| Crystal | System | Theory | Remark | Formation enthalpy [eV] |
|---|---|---|---|---|
| monoclinic HfO2 | neutral V_O defect (3-fold site), supercell of 24 atoms, under hafnium-rich conditions | AM05 | doubtful: it includes the strain energy of another functional's geometry | 1.30 |
| MoWS4 | neutral W_Mo defect in a sheet, 36-atom supercell, referenced to the pure elements | PET-MAD-S 1.6 (machine-learned potential) | - | 0.21 |